First-principles data

At the r2SCAN with half a core hole level, an O atom (of a hydroxyl; neighbours Ga at 2.02 Å (which has 5 O), Zn at 2.02 Å (5 O), Ga at 2.08 Å (5 O); H at 0.970 Å; 0.97 Å from the defect) at interstitial H (charge +1; as a hydroxyl; nearest metals Ga at 2.4 Å, Ga at 2.7 Å, Zn at 2.7 Å, Ga at 2.8 Å and Ga at 3.2 Å) in InGaZnO4 with an amorphous structure (remark: such values missed their lab check; a learned potential made the glass; includes a lasting rearrangement of the glass) shows a shift of the onset of the O K-edge absorption (relative to the same atom without the defect) of 1.89 eV and a shift of the centroid of the O K-edge absorption (relative to the same atom without the defect) of 1.21 eV.